Calculated properties

r2SCAN+D3(BJ) run on C16H24F4CuN2 (space group C2, #5) finished: largest local magnetic moment (spin contribution) = 0.743 μ_B
r2SCAN+rVV10 run on Mn2Pd5Sb (space group I4/mmm, #139) finished: magnetization M = 0.00 μ_B/atom
HSE06 run on NpO5S, free-standing 2D crystal, +1.2% in-plane biaxial strain finished: ionisation energy = 8.41 eV
PBEsol run on Cu2FeNi9 (space group P4/mmm, #123), +2.4% [001] uniaxial strain finished: mean atomic volume = 10.6 Å³ per atom